formula  case  method  remark  Si 2p chemical shift due to initial-state effects, relative to the same atom in the defect-free system [eV]  final-state (screening) contribution to the Si 2p binding energy shift relative to the same atom in the defect-free structure [eV]
Si4O5N2 on Si(001)  Si atom (bonded to 1 H at 1.47 Å, 1 N at 1.71 Å and 2 Si at 2.33 to 2.35 Å; bonded to the added H; 1.2 Å into the Si from the interface) at interstitial H (charge 0; spin moment 1 μB; at the interface) in a stack  PBEsol ΔSCF on HSE06 geometries  atoms' shifts narrowly missed their lab check; one small model of the interface; atoms move off their sites; the frozen core made Si's shifts 12% too large in test molecules  -0.90  -0.01